Calculated properties

Crystal & Theory & Remark & Static dielectric constant \\
\hline
amorphous Si0.77Y0.13Mg0.1O1.835 & DFT-r2SCAN & a learned potential made the glass & 6.23 \\
amorphous Si56B44 oxide & DFT-r2SCAN & a learned potential made the glass & 3.72 \\
amorphous Zn0.55In0.45O1.225 & DFT-r2SCAN & a learned potential made the glass & 14.2 \\
amorphous H0.28Si0.27N0.25C0.2 (ρ = 2.561 g/cm³) & DFT-r2SCAN & a learned potential made the glass & 7.02 \\